{"compound": "Pb3Se2Te", "space_group": "No. 164", "system": "(11-20) facet, 6.6-Å-thick slab", "method": "SevenNet-0 (machine-learned potential)", "surface energy per unit area [J/m²]": 0.38}
{"compound": "Ir3RhCo4", "space_group": "No. 160", "system": "(11-20) facet, 4.0-Å-thick slab", "method": "r2SCAN meta-GGA", "remark": "doubtful", "surface energy per unit area [J/m²]": 2.62}